formula & space group & theory & lowest ω_opt(Γ) (< 0 if imaginary) [1/cm] \\
\hline
CsTlSnF6 & P3m1 & SevenNet-l3i5 (machine-learned potential) & 30.56 \\